At the DFT (r2SCAN) level, SrMg7Zn5 (Imm2) shows a DOS(E_F) of 0.30 per eV per atom.